Calculated properties

Task: estimate the DFT-HSE06 result for a neutral missing Co atom in HfCoPtIn intermetallic (R3m) (cell size N_atoms = 32).
Answer: density of states within about 0.4 eV of the Fermi level 0.198 states/eV per atom, spin polarisation near the Fermi level 20.43 %, net spin moment of the cell 1.189 μB and largest spin moment on one atom 1.881 μB

Q: What does r2SCAN+D3(BJ) give for Ti₂SnS₆ (titanium tin sulfide) (P-31m)?
A: The density of states within about 0.4 eV of the Fermi level is 0.105 states/eV per atom.

Task: estimate the r2SCAN+SOC result for a neutral missing Pt atom in PtCu₆ intermetallic (R-3m) (cell size N_atoms = 28).
Answer: density of states within about 0.4 eV of the Fermi level 0.309 states/eV per atom

Task: estimate the DFT-HSE06 result for a Pt-on-Pd substitution (site 3 of 3) in Pd₅Sn intermetallic (C2/m) (1 out of 30).
Answer: density of states within about 0.4 eV of the Fermi level 0.456 states/eV per atom

Task: estimate the vdW-DF3-opt2 result for a neutral Ag-on-Au antisite (site 3 of 4) in Au₉Ag₂Sn intermetallic (P4/mmm) (cell size N_atoms = 24).
Answer: density of states within about 0.4 eV of the Fermi level 0.337 states/eV per atom

Task: estimate the HISS result for Hf₃Rh₂Al₃ intermetallic (P-62m).
Answer: density of states within about 0.4 eV of the Fermi level 0.347 states/eV per atom

Task: estimate the DFT-PBEsol result for a neutral In-on-Sb antisite (site 1 of 2) in ordered InAs₀.₂Sb₀.₈ (C2/m) (cell size N_atoms = 30).
Answer: density of states within about 0.4 eV of the Fermi level 0.517 states/eV per atom

Q: What does DFT-PBEsol give for a neutral Ag-on-La antisite in LaAg₅ intermetallic (F-43m) (cell size N_atoms = 24)?
A: The density of states within about 0.4 eV of the Fermi level is 0.430 states/eV per atom.

Task: estimate the r2SCAN+SOC result for an Al-on-Ga substitution (site 1 of 5) in Ba₂CuGa₇ intermetallic (C222) (1 out of 21) (remark: doubtful).
Answer: density of states within about 0.4 eV of the Fermi level 0.332 states/eV per atom

Q: What does DFT-PBEsol give for a neutral S-on-Se antisite (next to 2 Nb and 1 Pd) in PdNb₂S₂Se₄ (C2/m) (cell size N_atoms = 27)?
A: The density of states within about 0.4 eV of the Fermi level is 0.220 states/eV per atom.

Task: estimate the OFR2 result for a neutral missing Ni atom in La₂Ru₃Ni intermetallic (R-3m) (cell size N_atoms = 24).
Answer: density of states within about 0.4 eV of the Fermi level 0.934 states/eV per atom

Q: What does DFT-r2SCAN give for Pd₆Sn₂Te (palladium tin telluride) (P-62m)?
A: The density of states within about 0.4 eV of the Fermi level is 0.350 states/eV per atom.

Task: estimate the DFT-PBEsol result for a neutral missing Mo atom in Mo₆PtGa intermetallic (Pm-3) (cell size N_atoms = 32).
Answer: density of states within about 0.4 eV of the Fermi level 0.764 states/eV per atom

Q: What does DFT-PBEsol give for a Ni-on-Cu substitution in Pd₄Cu intermetallic (I4/mmm) (1 out of 5) (remark: doubtful)?
A: The density of states within about 0.4 eV of the Fermi level is 1.470 states/eV per atom.

Task: estimate the DFT-r2SCAN result for As substituting for Ge (site 1 of 3) in La2Pt3HfGe4 (C222) (1 in 12).
Answer: density of states within about 0.4 eV of the Fermi level 0.341 states/eV per atom

Q: What does PBEsol+D3(BJ)+U give for EuZn2Ge2 (I4/mmm)?
A: The density of states within about 0.4 eV of the Fermi level is 0.332 states/eV per atom, the spin polarisation near the Fermi level is 9.43 % and the largest spin moment on one atom is 6.733 μB.

Task: estimate the SCAN result for Mo₅Sn intermetallic (Cmmm).
Answer: density of states within about 0.4 eV of the Fermi level 0.795 states/eV per atom

Task: estimate the vdW-DF-cx result for a Cd-on-Cu substitution in Pd₅AuCu₂ intermetallic (I4/mmm) (Cd doping level: 12.5%).
Answer: density of states within about 0.4 eV of the Fermi level 0.859 states/eV per atom

Task: estimate the DFT-r2SCAN result for an Ag-on-Zn substitution (site 3 of 3) in Ca₂Zn₄Ga₃Si (calcium zinc gallium silicide) (P-4m2) (1 out of 12) (remark: doubtful).
Answer: density of states within about 0.4 eV of the Fermi level 0.287 states/eV per atom

Task: estimate the HSEsol result for a Bi-on-Sb substitution (site 1 of 3) in ordered AlAs₀.₅Sb₀.₅ (Cm) (1 out of 8).
Answer: density of states within about 0.4 eV of the Fermi level 0.253 states/eV per atom

Q: What does AM05 give for a neutral missing Sc atom in Mg₉LaSc₂ intermetallic (C2/m) (cell size N_atoms = 36)?
A: The density of states within about 0.4 eV of the Fermi level is 0.861 states/eV per atom.

Task: estimate the DFT-r2SCAN result for a Ru-on-In substitution in AuIn₂ intermetallic (Fm-3m) (Ru doping level: 12.5%).
Answer: density of states within about 0.4 eV of the Fermi level 0.477 states/eV per atom, spin polarisation near the Fermi level -17.15 % and largest spin moment on one atom 1.950 μB

Q: What does DFT-r2SCAN give for a Te-on-Sb substitution in FrPbSb (francium lead antimonide) (C2/m) (1 out of 12)?
A: The density of states within about 0.4 eV of the Fermi level is 0.167 states/eV per atom.

Q: What does MS2 give for ZrTi₅Fe₄Cu₂ intermetallic (I4/mmm)?
A: The density of states within about 0.4 eV of the Fermi level is 0.656 states/eV per atom.

Task: estimate the DFT-HSE06 result for a Sb-on-Ge substitution in Pd₃PtGe₂ (palladium platinum germanide) (C2/c) (1 out of 8).
Answer: density of states within about 0.4 eV of the Fermi level 0.218 states/eV per atom

Q: What does SCAN+rVV10 give for a Mg-on-Sn substitution in Ca₃CoIn₃Sn₂ intermetallic (P-62m) (1 out of 6)?
A: The density of states within about 0.4 eV of the Fermi level is 0.536 states/eV per atom.

Q: What does r2SCAN+SOC give for a neutral Hf vacancy in HfNbNiSi2 (C2/m) (30-atom cell)?
A: The density of states within about 0.4 eV of the Fermi level is 0.474 states/eV per atom.

Q: What does DFT-HSE06 give for a neutral La vacancy in LaZrGe (P4/nmm) (24-atom cell)?
A: The density of states within about 0.4 eV of the Fermi level is 0.847 states/eV per atom.

Task: estimate the DFT-PBEsol result for a Pd-on-Cu substitution in Nb₂CuAl₃ intermetallic (P6₃/mmc) (Pd doping level: 16.7%).
Answer: density of states within about 0.4 eV of the Fermi level 0.377 states/eV per atom

Q: What does DFT-PBEsol give for HfTa₂Nb₅N₈ (hafnium tantalum niobium nitride) (P1)?
A: The density of states within about 0.4 eV of the Fermi level is 0.256 states/eV per atom.

Q: What does vdW-DF3-opt1 give for NiGeP₃ (Cc)?
A: The density of states within about 0.4 eV of the Fermi level is 0.303 states/eV per atom.

Q: What does DFT-HSE06 give for an In-on-Ga substitution in Ca₃Cu₄Ga₄ intermetallic (I-42m) (1 out of 12)?
A: The density of states within about 0.4 eV of the Fermi level is 0.381 states/eV per atom.